MoS2(0001) (R3m) deposited on K3Bi(0001) (P6_3/mmc) was studied in r2SCAN+rVV10, where its ideal work of separation (W_sep) equals 0.45 J m-2, its shortest interatomic distance across the interface equals 3.13 Å and its potential step due to the interface dipole equals 2.28 eV. an amorphous Ga0.6Si0.4O1.46N0.16 gate dielectric on 4H-SiC was studied in DFT (r2SCAN) (remark: a learned potential made the glass), where its dielectric film density equals 3.484 g/cm3 and its electronic dielectric constant of the gate insulator equals 2.761. 1L-phosphorene/1L-TiNBr was studied in HSE06 with r2SCAN's spin-orbit shift (remark: unreliable, as it has next to no gap), where its calculated band gap Eg of the bottom layer equals 1.597 eV and its calculated band gap Eg of the top layer equals 1.554 eV. crystalline Ti3Zn in contact with amorphous Al2O3 was studied in DFT (r2SCAN) (remark: a learned potential made the glass; this method failed its lab check), where its effective metal work function equals 3.867 eV. Within r2SCAN+rVV10, AlSb(110) (F-43m) deposited on CuAlTe2(110) (I-42d) is found to have an ideal work of adhesion of 1.23 J m-2, a shortest interatomic distance across the interface of 2.51 Å and an interface dipole barrier of -0.01 eV. the interface of β-AlGaO3 with β-Ga2O3 grown on β-AlGaO3(001) was studied in a dielectric-dependent hybrid + spin-orbit coupling (remark: this method failed a lab check: barrier for holes), where its valence band step from the second layer to the first layer equals -0.099 eV. Within DFT (r2SCAN), Lu on BAs(001) is found to have an interface energy per unit area of -1.83 J m-2. Within DFT (r2SCAN), substitutional As on the Si site at the TaSi2(10-10)/Si(001) interface (areal density 1.12 × 10¹⁴ cm⁻²) (remark: an idealized interface; this method failed its lab check) is found to have an n-type SBH modulation by the interfacial dopant, relative to the undoped contact of 0.00 eV. crystalline NbZrN2 in contact with amorphous HfO2, interfacial oxygen 4.5 nm⁻² was studied in DFT (r2SCAN) (remark: a learned potential made the glass), where its Φm of the separated electrode equals 5.650 eV. substitutional Bi on the Si site at the Ti5Si3(10-11)/Si(001) interface (areal density 1.69 × 10¹⁴ cm⁻²) was studied in hybrid DFT (HSE06) (remark: another sort of site lies lower; the contact is strongly strained; a lone dopant may differ; an idealized interface; the same calculation in r2SCAN failed its lab check), where its relative energy when substituting for Si in the bulk-like region of Si (main interface site = 0) equals 0.88 eV, its dopant energy on the Si lattice site in the third Si atomic layer from the interface, relative to the primary interface site equals 0.00 eV, its energy change on moving the impurity from the main interface site to a substitutional site in the first silicon atomic layer equals 0.12 eV and its relative energy (Si site in bulk-like Ti5Si3 vs. main interface site) equals 1.39 eV. Within r2SCAN+rVV10, Sr(001) on C(111) (diamond structure) (remark: this method failed its lab check) is found to have a separation work of 1.34 J m-2, a work of adhesion (capped at twice the metal surface energy) of 0.84 J m-2 and a wetting angle of 0 degrees. CoGa3(100) (P4_2/mnm) deposited on AlAs(100) (F-43m) was studied in r2SCAN+rVV10 (remark: this method failed a lab check: work of separation), where its ideal work of separation (W_sep) equals 1.70 J m-2.